First-principles data

HfTiO4 [I41md] by PBE (remark: doubtful: it includes the strain energy of another functional's geometry) -> E$_{mix}$ (ref. TiO$_2$ and HfO$_2$, both P42/mnm) 16.91 meV/atom
Hf$_3$TiO$_8$ [Immm, orthorhombic] by PBEsol0 (remark: doubtful: it includes the strain energy of another functional's geometry) -> E$_{mix}$ (ref. TiO$_2$ and HfO$_2$, both P42/mnm) 21.82 meV/atom